DFT results

MgAuAs [P6_3mc, No. 186]
functional: r2SCAN
cell volume per atom: 19.6 A^3/atom

alpha-titanium, under uniaxial strain of +2% in the [0001] direction, other dimensions fixed
functional: MS-PBEl
DOS within ~0.2 eV of EF: 1.010 states/eV per atom
average band velocity magnitude at EF: 2.924 10⁵ m/s
energy relative to the unstrained structure: 2.052 meV/atom
uniaxial stress (tension positive): 3.979 GPa

MgFe2O3 [C2/m], at 1.5 GPa
functional: HSE06
remark: not the ground state; doubtful
total magnetic moment per atom: 0.00 μ_B/atom

Cd2Zn3S3Se2 [R3m, No. 160]
functional: HISS+SOC
calculated minimum direct band gap: 2.037 eV
direction-averaged hole mass mh (harmonic mean): 0.417 m0

BaCaZr2O6 [Imm2]
functional: HSE06+BSE
refractive index at λ = 589 nm from the Bethe–Salpeter equation: 2.211

Sn5C3 [R3m]
functional: r2SCAN
density: 6.338 g/cm^3
mean NN distance: 2.105 Å
unit-cell parameter a: 3.481 Å
c: 47.16 Å
first-shell ⟨d⟩ at the Sn site: 2.536 Å

Cd4Hg2STe5 [P3m1], -2% biaxial strain in the (0001) plane
functional: r2SCAN
lowest zone-centre optic mode frequency (negative when imaginary): 14.12 1/cm

La2Al2Se [R-3m, No. 166]
functional: PBEsol
lowest zone-centre optic mode frequency (negative when imaginary): 103.5 1/cm
phonon-limited basal-plane resistivity at room temperature: 41.94 micro-ohm cm
phonon-limited resistivity along the c axis at room temperature: 42.39 micro-ohm cm
λe-ph: 0.253
electron MFP at room temperature: 9.791 nm

VTi3C4 [Cmmm]
functional: PBEsol
cell volume per atom: 9.6 A^3/atom

VGe2W3 [P4/mmm, No. 123]
functional: MACE-MPA-0 (machine-learned potential)
remark: without LO-TO splitting
highest-frequency Γ mode without LO–TO splitting: 169 1/cm

calcium disulfide [Immm, No. 71]
functional: N12
cell volume per atom: 22.6 A^3/atom

gamma-gallium selenide, sheared by +1.5% between the [11-20] and [1-100] axes
functional: HSE06+D3
lowest zone-centre optic mode frequency (negative when imaginary): 57.50 1/cm